Simulation summary

Calculations on C15 Ir$_{2}$Zr(100) surface with DFT (r2SCAN) yield a workfunction of 4.20 eV.